Simulation summary

Q: What does r²SCAN+U shifted to the HSE06 gap give for Co₂Fe₃V(PO₄)₆ in P1, #1?
A: The refractive index at 589 nm (at 33° from c) is 2.09, the refractive index at 589 nm (at 55° from b) is 2.18 and the refractive index at 589 nm (at 52° from a) is 2.20.

Q: What does r2SCAN give for intermetallic Ru₂Rh₉Pt in P4/mmm, #123?
A: The width of hyperbolic range is 0.00 eV and the mean interband ε2 from 800 to 2500 nm is 95.

Q: What does r2SCAN give for intermetallic FeNiRhGa in F4̄3m, #216?
A: The reflectance (450 nm) is 57 %, the reflectance (550 nm) is 50 %, the reflectance (633 nm) is 50 % and the reflectance (650 nm) is 49 %.

Task: estimate the r2SCAN result for intermetallic Hf₃Pt₁₂Al in P4/mmm, #123.
Answer: nearest neighbours (Pt–Al) 2.77 Å, nearest neighbours (Pt–Pt) 2.77 Å and nearest neighbours (Hf–Pt) 2.80 Å

Task: estimate the r2SCAN result for intermetallic ScWFe₄ in F4̄3m, #216.
Answer: states at the Fermi level 0.76 per eV per atom

Task: estimate the r2SCAN result for Sc₆Pt₂S (scandium platinum sulfide) in P2₁/c, #14.
Answer: states at the Fermi level per eV per atom of its element (Sc 3d) 0.97, states at the Fermi level per eV per atom of its element (Pt 5d) 0.14 and states at the Fermi level per eV per atom of its element (S 3p) 0.042

Task: estimate the r²SCAN+U result for RbCoOs₂O₈ (rubidium cobalt osmium oxide) in C2/m, #12.
Answer: states at Fermi level with spin-orbit coupling 0.36 per eV per atom

Q: What does HSE06 give for Cs2NiAuO4 in Fdd2?
A: The computed least direct gap is 2.49 eV and the computed band gap with spin-orbit coupling is 2.41 eV.

Task: estimate the r2SCAN result for Pd7InS2 in I4/mmm.
Answer: resistivity times mean free path along worst axis 22.3 ×10⁻¹⁶ Ω m²

Q: What does r2SCAN give for La2Rh7P4 in Pmn21?
A: The energy of formation is -1.09 eV/atom.

Task: estimate the r²SCAN+U result for Cs₂NaMnF₆ (cesium sodium manganese fluoride) in I4/mmm, #139.
Answer: electron mass (in the ab plane) 4.2 m_e

Q: What does r2SCAN give for Mg3Pt2Ge3 in Cmcm?
A: The unscreened plasma energy of free electrons is 4.79 eV, the least unscreened plasma energy over polarisations is 3.98 eV, the lowest plasmon is 16.09 eV, the plasmonic quality −ε1/ε2 at 633 nm is 0.08, the sunlight absorbed by an opaque piece is 41 % and the daylight through a 10 nm film is 28 %.

Q: What does r2SCAN give for intermetallic Mg₃Ru₂ in P4₁32, #213?
A: The interband ε2 (3 eV) is 16 and the interband ε2 (5 eV) is 6.9.

Q: What does r2SCAN give for Zr₇O₁₁N₂ in P1, #1?
A: The bulk over shear modulus is 2.17, the longitudinal sound speed is 7.46 km/s, the transverse sound speed is 3.99 km/s, the mean sound speed is 4.45 km/s, the Debye temperature is 583 K and the minimum lattice thermal conductivity is 1.7 W/(m K).

Q: What does r²SCAN+rVV10 give for TiV₂Se₆ (titanium vanadium selenide) in C2/m, #12?
A: The mean Bader charge (Ti) is 1.68 e, the mean Bader charge (V) is 1.40 e and the mean Bader charge (Se) is -0.75 e.

Task: estimate the r²SCAN+U result for K2NiF4-type Sr₂MnO₄.
Answer: computed band gap 1.22 eV

Q: What does r²SCAN+rVV10 give for In₃PS₃ in Pmn2₁, #31?
A: The elastic constant (C11) is 83.6 GPa, the elastic constant (C12) is 8.4 GPa, the elastic constant (C13) is 23.2 GPa, the elastic constant (C22) is 63.9 GPa, the elastic constant (C23) is 23.8 GPa and the elastic constant (C33) is 41.0 GPa.

Q: What does r²SCAN+U give for Sr₄FeRh₂O₉ (strontium iron rhodium oxide) in P321, #150?
A: The magnetisation is 0.11 T.

Task: estimate the r2SCAN result for Sr2MgIn8 in P4/mmm.
Answer: permittivity at 633 nm (ε1) -22 and permittivity at 633 nm (ε2) 15

Task: estimate the r2SCAN result for intermetallic Zr₁₁Pt₄Zn₉ in Cmmm, #65.
Answer: energy of formation -0.57 eV/atom

Task: estimate the r2SCAN result for intermetallic Sc₅Mg₂Ni₂Au in P4/mbm, #127.
Answer: energy of formation -0.40 eV/atom

Q: What does r²SCAN+rVV10 shifted to the HSE06 gap give for Hg₃ZrSe₂Cl₆ in P3̄m1, #164?
A: The onset of direct absorption at 1 per μm is 4.08 eV, the computed onset above band gap is 0.19 eV, the onset of direct absorption at 10 per μm is 4.37 eV, the direct absorption at 589 nm is 0.00 per μm and the efficiency of an ideal solar cell 0.5 μm thick by direct absorption is 0.0 %.

Q: What does r2SCAN give for LaScSi in I4/mmm?
A: The reflectance (450 nm) is 44 %, the reflectance (550 nm) is 49 %, the reflectance (633 nm) is 48 % and the reflectance (650 nm) is 49 %.

Q: What does HSE06 give for In₃SbTe₂ in Immm, #71?
A: The computed band gap with spin-orbit coupling is 0.00 eV.

Q: What does r2SCAN give for intermetallic Ba₅Pt₂Zn₅ in C2/m, #12?
A: The interband ε2 (0.5 eV) is 53, the interband ε2 (0.75 eV) is 40, the interband ε2 (1 eV) is 29, the interband ε2 (1.25 eV) is 21, the interband ε2 (1.5 eV) is 17 and the interband ε2 (2 eV) is 10.

Q: What does r²SCAN+U give for Ga₂TiF₈ (gallium titanium fluoride) in C2/m, #12?
A: The electron mass (along b) is 1.9 m_e.

Q: What does r2SCAN give for intermetallic Y₂NiPt₃In₂ in P3m1, #156?
A: The volume is 19.6 Å³/atom.

Task: estimate the r2SCAN result for Cu₂NiSi (copper nickel silicide) in I4̄m2, #119.
Answer: interband ε2 (3 eV) 11 and interband ε2 (5 eV) 7.5

Q: What does r2SCAN give for V₁₂RuGe₃ (vanadium ruthenium germanide) in Pmmm, #47?
A: The resistivity times mean free path along worst axis is 22.6 ×10⁻¹⁶ Ω m².

Q: What does r2SCAN give for Co4In in I4/m?
A: The width of hyperbolic range is 0.00 eV and the mean interband ε2 from 800 to 2500 nm is 27.

Q: What does r2SCAN give for intermetallic Ba₂SrPd₄Sn₃ in P4̄m2, #115?
A: The electrons per atom (filled shells, Sn 5p) is 3.2 and the band centre from the Fermi level (filled shells, Sn 5p) is -2.26 eV.

Q: What does r²SCAN+U+rVV10 give for ZnMnIn₂Br₆ (zinc manganese indium bromide) in P1, #1?
A: The energy of formation is -0.92 eV/atom.